DFT results

compound, symmetry, system, functional, remark, result
Ga2Ti5ZrN2, Amm2, -, rev-vdW-DF2, -, density of states within about 0.2 eV of the Fermi level 0.627 states/eV per atom
BaCuZn2Ga, Imm2, on the lattice of BaAgZn2Ga, DFT-HSE06, -, density of states within about 0.2 eV of the Fermi level 0.374 states/eV per atom
ordered HgS0.75Se0.25, I4/mmm, -, DFT-PBEsol, -, density of states within about 0.2 eV of the Fermi level 0.467 states/eV per atom; shear modulus (Hill average) 21.72 GPa; Young's modulus (Hill average) 59.71 GPa; elastic constant C11 102.5 GPa; elastic constant C12 67.29 GPa; elastic constant C13 65.01 GPa
rock-salt ZnTe, Fm-3m, -, r²SCAN+SOC, -, density of states within about 0.2 eV of the Fermi level 0.494 states/eV per atom
NiPt5Si3, Amm2, -, DFT-HSE06, -, density of states within about 0.2 eV of the Fermi level 0.161 states/eV per atom
RuRh2Pt, P4/mmm, -, DFT-r2SCAN, -, "density of states within about 0.2 eV of the Fermi level 0.964 states/eV per atom; mean Fermi velocity 5.212 10⁵ m/s; Drude plasma energy (mean over directions) 7.758 eV; Drude plasma energy (in the basal plane) 8.202 eV; Drude plasma energy (along c) 6.782 eV; resistivity times mean free path, ρλ (mean over directions) 5.095 10⁻¹⁶ Ω m²"
Sn2Ir2Mg, P-3m1, "+1.5% biaxial strain in the (11-20) plane, other dimensions held", HISS+SOC, -, "density of states within about 0.2 eV of the Fermi level 0.330 states/eV per atom; energy relative to the unstrained cell 9.453 meV/atom; mean in-plane stress, positive in tension 5.219 GPa"
LiSeS7, Cm, -, vdW-DF3-opt2, -, density of states within about 0.2 eV of the Fermi level 0.258 states/eV per atom
ZnAsS, Pmn21, -, BEEF-vdW, doubtful: it relaxed to a cell whose proportions differ from the given one's by over 8%, density of states within about 0.2 eV of the Fermi level 0.361 states/eV per atom
Ag3Au2, R-3m, -, DFT-HSE06, -, density of states within about 0.2 eV of the Fermi level 0.228 states/eV per atom
Ni2LaCaSi4, Amm2, +3% biaxial strain in the (100) plane, DFT-HSE06, -, "density of states within about 0.2 eV of the Fermi level 0.322 states/eV per atom; energy relative to the unstrained cell 18.63 meV/atom; mean in-plane stress, positive in tension 5.282 GPa"
NbMnRuIr, F-43m, +0.5% biaxial strain in the (111) plane, DFT-PBEsol, -, "density of states within about 0.2 eV of the Fermi level 0.395 states/eV per atom; mean Fermi velocity 4.135 10⁵ m/s; spin polarisation near the Fermi level 29.84 %; largest spin moment on one atom 3.699 μB; energy relative to the unstrained cell 1.033 meV/atom; mean in-plane stress, positive in tension 2.275 GPa"
SnCu2Sr, R-3m, -, N12, -, density of states within about 0.2 eV of the Fermi level 0.286 states/eV per atom; mean Fermi velocity 7.548 10⁵ m/s
MoTaS3Te, P3m1, +1% biaxial strain in the (0001) plane, r²SCAN+SOC, "doubtful: a missing or small moment may come from starting with too little spin, or none", density of states within about 0.2 eV of the Fermi level 0.514 states/eV per atom; largest spin moment on one atom 0.025 μB
Co4Fe3Ge, P4/mmm, at 8 GPa, DFT (LDA), -, density of states within about 0.2 eV of the Fermi level 0.970 states/eV per atom; spin polarisation near the Fermi level -60.44 %; largest spin moment on one atom 2.710 μB
ZnCuPt2, Cmmm, -, DFT-r2SCAN, -, "density of states within about 0.2 eV of the Fermi level 0.364 states/eV per atom; mean Fermi velocity 7.082 10⁵ m/s; Drude plasma energy (mean over directions) 6.584 eV; resistivity times mean free path, ρλ (mean over directions) 9.523 10⁻¹⁶ Ω m²"
NbTaTi2N4, I4/mmm, -, BLYP, -, density of states within about 0.2 eV of the Fermi level 0.493 states/eV per atom
Ag5Hf, P4/mmm, -1% biaxial strain in the (001) plane, DFT-HSE06, -, "density of states within about 0.2 eV of the Fermi level 0.433 states/eV per atom; energy relative to the unstrained cell 0.884 meV/atom; mean in-plane stress, positive in tension -1.052 GPa"
GaHf2C, R-3m, on the lattice of Ti2GaC, MS-PBEl, -, density of states within about 0.2 eV of the Fermi level 0.304 states/eV per atom; mean Fermi velocity 5.962 10⁵ m/s
TiHfCSb, P-6m2, on the lattice of HfZrCSb, DFT-r2SCAN, -, density of states within about 0.2 eV of the Fermi level 0.611 states/eV per atom
InTaTiC, P63mc, on the lattice of TiVInC, LAK, -, density of states within about 0.2 eV of the Fermi level 0.323 states/eV per atom
ordered YTe0.5Se1.5, P-4m2, -, DFT-PBEsol, -, density of states within about 0.2 eV of the Fermi level 0.165 states/eV per atom; shear modulus (Hill average) 31.92 GPa; Young's modulus (Hill average) 84.20 GPa; elastic constant C11 116.6 GPa; elastic constant C12 74.49 GPa; elastic constant C13 42.63 GPa
NaGaSTe, P-3m1, on the lattice of InGaSTe, rVV10, -, density of states within about 0.2 eV of the Fermi level 0.846 states/eV per atom
Ni2V3, I4/mmm, "+2% uniaxial strain along [001], other dimensions held", DFT-r2SCAN, -, "density of states within about 0.2 eV of the Fermi level 0.869 states/eV per atom; energy relative to the unstrained cell 5.665 meV/atom; uniaxial stress, positive in tension 7.389 GPa"